{"compound": "trivalent silicon defect (neighbors: 2 Ge + 1 Si) near the interface of Si-lattice-matched strained Si0.75Ge0.25(001) with a HfO2-on-SiO2 dielectric", "system": "0.6 Å into the Si0.75Ge0.25 from interface 4, the lower (001) face of Si0.75Ge0.25 against SiO2", "method": "TASK", "remark": "one site in one model; the same calculation in HSE06 failed its lab check on Si and SiC", "thermodynamic charge-state transition energy (0/-1) from the valence band top of Si0.75Ge0.25 [eV]": 0.43}
{"compound": "silicon–hydrogen bond cleavage by the HF2⁻ ion in water for silicon modeled as a Si(SiH3)F2-H cluster", "system": "3 further explicit waters, etchant at 1 mol/L, associative path", "method": "LC-ωPBE-D3(BJ)/SMD//B3LYP-D4", "remark": "this method missed its lab check", "G_rel of the product complex (25 °C, reference: infinitely separated reactants) [kJ/mol]": -105.9}
{"compound": "bare (100) surface of TiN", "system": "ordered monolayer of the amine C12H27N (R-NH2 → RNH2*, R = dodecyl), 3.74 molecules per nm², 1 per cell", "method": "rev-vdW-DF2", "remark": "this kind of calculation missed its lab check; such tilts were far too large", "inclination of the molecular tails to the surface normal [degrees]": 54}
{"compound": "clean W(110)", "system": "reaction SiH3(NSi2H6) → SiH3* + NSi2H6*, 1.13 nm² cell, gas at 10 Pa", "method": "transition-state theory on r²SCAN+rVV10", "remark": "this method missed its lab check on sticking probabilities; other bonds change too; the product can fall back, so it assumes a further step that takes 1 s; with estimated vibrations", "log10 of the net turnover frequency in s⁻¹ at 150 °C, neglecting competing reactions": -5.7, "log10 of the net turnover frequency in s⁻¹ at 250 °C, neglecting competing reactions": -4.6, "log10 of the net turnover frequency in s⁻¹ at 350 °C, neglecting competing reactions": -3.9, "log10 of the net turnover frequency in s⁻¹ at 450 °C, neglecting competing reactions": -3.4}
{"compound": "amorphous SiO2 with 4.1 OH per nm²", "system": "reaction O-H* + (O)2BCl* → (O)3B* + HCl (later ligand exchange; following O-H* + BCl3 → O-BCl2* + HCl and then O-H* + O-BCl2* → (O)2BCl* + HCl; the grafted B is bonded to two O of the surface), 1.45 nm² cell", "method": "ωB97M-V//r²SCAN+rVV10 with a CCSD(T) cluster correction", "remark": "r2SCAN+rVV10 missed its lab check on barriers; may be largely strain; one patch of a glass that a learned potential made", "activation energy relative to the initial point of the path [eV]": 2.04, "activation energy of the reverse reaction starting from the adsorbed products [eV]": 0.73}
{"compound": "monoclinic (P21/c) ZrO2 with Ga on 6.25% of the cation sites and Nb on 6.25% of the cation sites", "system": "stress-free, one quasi-random Zr28Ga2Nb2O64 cell", "method": "DFT-LDA", "remark": "not checked against measurements", "ε_∞ (mean)": 5.38}
{"compound": "Hf0.5Zr0.5O2 in the tetragonal P42/nmc structure with Mg replacing 3.12% of the cations, charge-balanced by vacancies on 1.56% of the O sites", "system": "clamped to the polar phase's (111) plane at -3% biaxial strain, in its own lowest orientation, one quasi-random Zr16Hf15MgO63 cell", "method": "r²SCAN+rVV10", "remark": "this method missed its lab check; the tetragonal cell is distorted, and is tetragonal only on average", "energy relative to the polar orthorhombic Pca2_1 film [meV per formula unit]": -18.7}
{"compound": "the gas-phase dissociative ionization e⁻ + Mo(OH)3 → Mo(OH)2 + OH⁺ + 2 e⁻", "method": "ωB97M-V//ωB97X-D3(BJ)", "remark": "not checked against measurements", "thermochemical threshold E_th(0 K) [eV]": 17.42}
{"compound": "Sc_Al at the 180° (21-30) domain wall in wurtzite AlN", "system": "an IDB* with a kink every 2½ cells, whose step moves those kinks, at +2% biaxial strain across the polar axis, charge 0, one defect per 82 Å² of wall", "method": "LDA on r²SCAN+rVV10 geometries", "remark": "not checked against measurements", "defect–wall interaction energy, with attraction counted as positive [eV]": 0.138, "magnitude of the defect energy difference between the two domains [eV]": 0.000}
{"compound": "clean Ru(0001)", "system": "band of the up-and-down vibration of H bonded to three Ru (one mode per cell) at the reacting site before the step NMe2* + H* → HNMe2 (earlier: HNMe2 dissociates at a bond to H), 1.0 nm² cell", "method": "r²SCAN+rVV10", "remark": "not checked against measurements", "infrared intensity per cell for polarization perpendicular to the surface [km/mol]": 0.0}
{"compound": "thermal ALD of Mo on Mo(110) using MoF5 and B2H6", "system": "doses: 10 Pa for 2 s then 100 Pa for 10 s, with 5 s purges", "method": "a mean-field microkinetic model on optB88-vdW//rev-vdW-DF2 (worse than guessing on published processes)", "remark": "this model missed its lab check; near this end, growth that counts as self-limited may still rise with the dose", "ALD process window, max. temperature (50–400 °C scanned) [°C]": 400}
{"compound": "RhAl(110) slab with Al/Rh termination and an OH adsorbate layer", "system": "1.01 nm² cell", "method": "optB88-vdW//rev-vdW-DF2", "remark": "not checked against measurements", "average formation energy per adsorbed species at 1.0 per square nanometre, relative to H2O and H2 in the gas phase [eV]": -0.76, "average formation energy per adsorbed species at 4.0 per square nanometre, relative to H2O and H2 in the gas phase [eV]": -0.85}
{"compound": "K atom dissolved interstitially in amorphous W2N", "system": "relaxed from the largest voids, mean over sites", "method": "PBEsol on r²SCAN geometries", "remark": "the same calculation in r2SCAN missed its lab check; a learned potential made the glass; single hops understate the barrier to diffusion", "activation energy of the lowest-barrier elementary jump [eV]": 3.65, "formation energy of the saddle-point configuration of the lowest-barrier hop, with μ_K = E(bulk K) [eV]": 5.19}
{"compound": "gas-phase dissociation SbCl2(SMe) → SbCl2 + SMe", "method": "CCSD(T)//ωB97X-D3(BJ)", "remark": "not checked against measurements", "dissociation energy at 0 K [eV]": 2.53}
{"compound": "Ni5Al3", "space_group": "Cmmm", "system": "0.2 at.% excess Ni, with the a axis shorter than b", "method": "RPBE + dilute-defect thermodynamics", "remark": "the same calculation in r2SCAN missed its lab check on diffusion in compounds; a lower path may exist; a lower form of the defect may exist", "Q_eff ∥ a (300 °C, Ni antisite-vacancy pair, formation + migration) [eV]": 2.95}
{"compound": "H2O adsorbed on Si-terminated Mo3Si(110)", "method": "detailed balance with unit sticking on r²SCAN+rVV10//rev-vdW-DF2", "remark": "the same calculation in rev-vdW-DF2 missed its lab check on binding energies", "log10(k_d/s⁻¹) for desorption at 200 °C": 8.9, "log10(k_d/s⁻¹) for desorption at 300 °C": 10.0, "log10(k_d/s⁻¹) for desorption at 400 °C": 10.7}
{"compound": "the reaction C2H2* → CHC* + H* on Ni/Si-terminated NiSi(111) precovered with 13.0 Si per nm²", "system": "1.16 nm² cell", "method": "RPBE//rev-vdW-DF2", "activation barrier relative to the adsorbed reactant [eV]": 1.70, "E_a of the reverse step, with the products adsorbed apart as the reference [eV]": 1.14, "apparent activation barrier, referenced to the gas-phase reactant [eV]": -0.04, "ΔE_TS relative to the clean surface (gas-phase reference for both) [eV]": 0.14}
{"compound": "gaseous PMe2(NHMe)", "system": "name: dimethyl(methylamino)phosphine", "method": "ωB97X-D3(BJ)", "vibrational zero-point energy [eV]": 3.571}
{"compound": "process e⁻ + Cu(CO) → Cu⁻ + CO (DEA, gas phase)", "method": "r²SCAN-D4//ωB97X-D3(BJ)", "remark": "not checked against measurements", "thermochemical threshold E_th(0 K) [eV]": -0.30}
{"compound": "NH3-assisted hydrolysis of the Ga–N bond in the GaN cluster model Ga(OH)2(H2O)-NHGa(OH)2(H2O) in aqueous solution", "system": "3 further explicit waters, etchant at 1 mol/L, hydrolysis", "method": "ωB97M-V/C-PCM//B3LYP-D4", "remark": "this method missed its lab check; includes the metal's uptake of water; the metal may hold too few waters; forms with a further bridge, which can be much lower, were left out", "ΔG of the reactant complex vs. separated reactants (25 °C) [kJ/mol]": -25.9, "relative Gibbs free energy of the Ga–N cleavage TS at 25 °C (separated reactants = 0) [kJ/mol]": 28.2, "G_rel of the product complex (25 °C, reference: infinitely separated reactants) [kJ/mol]": -36.5}
{"compound": "the gas-phase dissociative electron attachment e⁻ + Ru(CO)4 → Ru(CO)3⁻ + CO", "method": "r²SCAN-D4//ωB97X-D3(BJ)", "remark": "not checked against measurements", "thermochemical threshold E_th(0 K) [eV]": -0.11}
{"compound": "(N2)_i in amorphous In–Ga–Zn–O (In:Ga:Zn = 4:1:1)", "system": "at a site beside a void where it rests at charge 0 as an N2 molecule, with N bonded to Zn at 2.42 Å, and N bonded to no metal, Fermi level at the conduction band minimum, against N2 gas", "method": "r2SCAN meta-GGA", "remark": "a learned potential made the glass; not checked against measurements; without dispersion; one site in one model", "E_f (q = 0) [eV]": 0.91}
{"compound": "O vacancy near the o-Hf0.5Zr0.5O2(100)/a-SiO2 interface", "system": "4.5 Å into the orthorhombic Hf0.5Zr0.5O2 from interface 1, at a site bonded to 2 Hf + 1 Zr", "method": "HSE06 hybrid DFT", "remark": "one site in one model; this method missed its lab check", "U_eff (q = +1) [eV]": 0.20}
{"compound": "free-standing (010) slab of nonpolar orthorhombic (Pbcn) Hf0.5Zr0.5O2 with 5 cation layers", "system": "indexed on a 4.9 × 5.7 × 5.2 Å cell, Hf and Zr in alternate planes, bare", "method": "r²SCAN+rVV10", "remark": "not checked against measurements", "specific surface energy (mean of both faces) [J m-2]": 1.59, "relative energy with the bulk monoclinic (P21/c) phase set to zero [meV per cation]": 645.1, "polymorph energy of the bulk from which the slab was cut, measured from the monoclinic (P21/c) bulk [meV per cation]": 131.9, "size of the vacuum-level shift from one face to the other [eV]": 0.22}
{"compound": "m-ZrO2", "system": "Re-on-Zr substitution (ReZr), net spin 0 μB at charge -3 and 1 μB at charge -4, in a metastable form at charge -3", "method": "r2SCAN meta-GGA", "remark": "one charge is never the lowest (negative U); a lower electronic state was found; the host also self-traps holes; such values missed their lab check", "luminescence band width at 0 K for capture of a hole by the defect with charge -4 [eV]": 0.47}
{"compound": "trigonal YOF", "system": "As-on-F substitution (AsF)", "method": "HSE06 hybrid DFT", "remark": "a charge may not be stable", "ZPL of the conduction-band-to-defect transition (initial charge state +2) [eV]": 3.41, "reorganisation energy λ for electron capture by a centre of charge +2 [eV]": 2.78}
{"compound": "hydroxylated monoclinic HfO2(-111) surface with terminal and bridging OH densities of 2.3 and 2.3 nm⁻², respectively", "system": "reaction O-H* + O-Hf(NEtMe)3* → (O)2Hf(NEtMe)2* + HNEtMe (later ligand exchange; following O-H* + Hf(NEtMe)4 → O-Hf(NEtMe)3* + HNEtMe; the grafted Hf is bonded to two O of the surface), 1.31 nm² cell", "method": "transition-state theory on ωB97M-V//r²SCAN+rVV10", "remark": "r2SCAN+rVV10 missed its lab check on barriers; a higher saddle may lie on the way; the products lie above the transition state", "log k (base 10, s⁻¹), 100 °C": -2.4, "log k (base 10, s⁻¹), 200 °C": 1.0, "log k (base 10, s⁻¹), 300 °C": 3.2, "log k (base 10, s⁻¹), 400 °C": 4.7}
{"compound": "an isolated pair of neutral H and Ru atoms", "system": "lowest electronic state found, spin-unrestricted", "method": "scalar-relativistic ωB97M-V", "remark": "unlike r2SCAN's", "net number of unpaired electrons at 0.05 Å": 1, "net number of unpaired electrons at 0.07 Å": 1, "net number of unpaired electrons at 0.1 Å": 1, "net number of unpaired electrons at 0.125 Å": 1, "net number of unpaired electrons at 0.15 Å": 1, "net number of unpaired electrons at 0.2 Å": 1}
{"compound": "gas-phase electron-impact dissociative ionization FeO(OH)2 + e⁻ → OH⁺ + FeO(OH) + 2e⁻", "method": "PBE0-D3(BJ)//ωB97X-D3(BJ)", "remark": "not checked against measurements; the double hybrid and the other functionals disagree; a ground state's spin is unsure", "thermochemical threshold E_th(0 K) [eV]": 15.77}
{"compound": "CH2C* → CHC* + H* on Rh(111)", "method": "RPBE//rev-vdW-DF2", "activation barrier relative to the adsorbed reactant [eV]": 1.34}
{"compound": "adsorbed AlI on Al-terminated Al3Ta(110)", "method": "r²SCAN+rVV10//rev-vdW-DF2", "remark": "the same calculation in rev-vdW-DF2 missed its lab check; the surface itself rearranges; some starts fell apart, so it may be short-lived", "surface binding energy of the adsorbate, E_b (negative if bound) [eV]": -2.00, "energy of formation from Al(s), HI(g) and H2(g) [eV]": -1.15}
{"compound": "GaAs:Bi (F-43m, N_Bi = 6.9×10²⁰ cm⁻³, 3.12% of As sites)", "system": "periodic array of neutral dopants, at the undoped r2SCAN lattice, no spin-orbit coupling", "method": "HSE06 on r²SCAN geometries", "remark": "not checked against measurements", "valence-band shift ΔE_v relative to the undoped crystal, aligned at the host cores [eV]": 0.085, "unfolded spectral weight of the valence band maximum [%]": 95, "bismuth character of the valence band edge [%]": 6.9, "conduction-band shift ΔE_c relative to the undoped crystal, aligned at the host cores [eV]": 0.014, "remaining spectral weight at the bottom of the conduction band [%]": 95, "fraction of the conduction band edge state on bismuth [%]": 0.7}